First-principles data

optB86b-vdW run on rhombohedral GeSiCSn (11-20) (R3m), 7.4 Å film (remark: doubtful: it includes the strain energy of another functional's geometry) finished: γ_surf = 1.26 J/m2
DFT (PBEsol) run on orthorhombic MoWTa (100) (Fmm2), 4.8 Å film finished: γ_surf = 3.79 J/m2
WC run on MnP-type IrSi (Pnma), (001) surface, 12.6 Å film (remark: doubtful: it includes the strain energy of another functional's geometry) finished: γ_surf = 2.45 J/m2
DFT (PBEsol) run on AuCu3-type In3Sc (111), 10.3 Å film finished: γ_surf = 0.72 J/m2
LAK run on trigonal GaInAsSb (11-20) (P3m1), 8.7 Å film (remark: doubtful: it includes the strain energy of another functional's geometry) finished: γ_surf = 0.48 J/m2
EAM (force field) run on rhombohedral MoW4 (0001) (R-3m), 18.2 Å film finished: γ_surf = 3.34 J/m2
DFT-LDA run on orthorhombic calcium dicarbide (001) (Cmcm), 4.8 Å film finished: γ_surf = 2.15 J/m2
WC run on GaAlN2 (R3m), (11-20) surface, 6.3 Å film (remark: doubtful: it includes the strain energy of another functional's geometry) finished: γ_surf = 2.17 J/m2
EAM (force field) run on C16 Zr2Ni (I4/mcm), (101) surface, 6.1 Å film finished: γ_surf = 1.90 J/m2
DFT-LDA run on monoclinic Bi3SbS2Te4 (010) (Cm), 8.5 Å film finished: γ_surf = 0.50 J/m2
CHGNet 0.3.0 (machine-learned potential) run on orthorhombic MnNa2Cl4 (010) (Pbam), 17.6 Å film finished: γ_surf = 0.18 J/m2
DFT (PBEsol) run on monoclinic aluminum orthoniobate (100), 5.8 Å film finished: γ_surf = 0.68 J/m2